First-principles data

r2SCAN+rVV10 predicts that Co replacing Ti (CoTi) (15-fold site) in D88 Ti5Si3 (1 in 20) has a substitution energy of 2.00 eV. TASK gives a (100) surface slab of HfZrSn2S8 (about 12 Å thick, with Te for the outermost S) an electron affinity of 5.08 eV. DFT-r2SCAN gives a neutral Mo-on-La antisite (MoLa) in La2MoO6 [P21/c] (36-atom cell, from the pure elements) a defect formation energy of 6.64 eV. DFT-r2SCAN predicts that the (11-20) surface plane of MgS2 [R-3m] (9.8 Å film) has a calculated band gap of 1.46 eV. DFT-PBEsol gives Ti3Fe2Pd [P4/mmm] a bulk modulus of 193 GPa. r2SCAN+rVV10 predicts that the (100) surface plane of alpha-LiNbWO6 (7.0 Å film) has an electron affinity of 4.89 eV. DFT (LDA) gives AtBr2Cl [Cmc21] an energy of formation of -0.47 eV per atom. rMS-RPBEl gives the (010) surface plane of Sr2GeAsSb [P-1] (14.0 Å film) a work function of 3.06 eV. HISS predicts that Sc3Ni2Ga [P4/mmm] has a density of states within about 0.4 eV of the Fermi level of 0.453 states/eV per atom. DFT (LDA) predicts that the (100) surface plane of U2Pt2In [P42/mnm] (11.1 Å film) (remark: doubtful: it includes the strain energy of another functional's geometry) has a surface energy of 1.94 J/m². PET-MAD-S 1.6 (machine-learned potential) predicts that Ti substituting for V (site 4 of 4) in V15Rh [Pm-3m] (1 in 30) has a substitution energy of 0.18 eV. PET-OMat-S (machine-learned potential) predicts that Zn3Cd3S4Se2 [P1] has a bulk modulus of 55 GPa.